Computed values

- alpha-lithium oxide, lithium interstitial (Li_i): r2SCAN meta-GGA binding energy for single-Li insertion -3.53 eV, voltage for inserting one lithium atom -3.53 V, partial atomic volume of a single added Li atom 11.7 Å^3, M_tot(host cell + one Li atom) − M_tot(host cell) 1 μB